First-principles data

## amorphous 1:4:1 indium-gallium-zinc oxide, H atom (neighbours Ga at 1.74 Å (which has 3 O), Ga at 1.76 Å (3 O); nearest O at 2.68 and 2.69 Å) at an O vacancy holding one H (charge +1; as H on metal; the missing O was bonded to 1 In and 2 Ga; nearest metals Ga at 1.8 Å, Ga at 1.9 Å, In at 2.4 Å, Ga at 3.2 Å and Ga at 3.5 Å)
r2SCAN meta-GGA results
remark: such values missed their lab check, which had only other elements; a learned potential made the glass
²H quadrupolar coupling constant (C_Q): 0.065 MHz
EFG asymmetry parameter η: 0.38

## Si, Au substitutional complexed with the Li interstitial (Au_{Si}–Li_{i}), N↑ − N↓ equivalent to 2 μB at q = 0 and 1 μB at q = -1
HSE06 hybrid DFT results
remark: the spin is unsure; such values missed their lab check
Franck–Condon shift dFC in charge state 0, from the geometry of charge state -1: 0.11 eV
Huang–Rhys factor on the q = 0 potential energy surface, starting from the q = -1 structure: 6.3
effective phonon energy ħΩ in charge state 0, along the 0/-1 configuration coordinate: 17 meV
Franck–Condon shift dFC in charge state -1, from the geometry of charge state 0: 0.10 eV
Huang–Rhys factor on the q = -1 potential energy surface, starting from the q = 0 structure: 6.0
effective phonon energy ħΩ in charge state -1, along the 0/-1 configuration coordinate: 18 meV